Calculated properties

An O atom (bonded to 2 Ga and 1 Zn; 3.67 Å from the defect) at interstitial H (charge -1; as a hydroxyl; nearest metals Zn at 2.3 Å, Ga at 2.3 Å, Ga at 2.5 Å, Ga at 2.6 Å and Zn at 2.9 Å) in amorphous InGaZnO4 (a-InGaZnO4) was studied in r2SCAN (remark: such values missed their lab check; a learned potential made the glass; it may ionize in a larger cell; metals trap two of the electrons, and in HSE06 such forms are almost never as stable as charge +1), where its nuclear quadrupole coupling constant C_Q of ¹⁷O equals 5.41 MHz and its quadrupolar asymmetry parameter η_Q equals 0.48.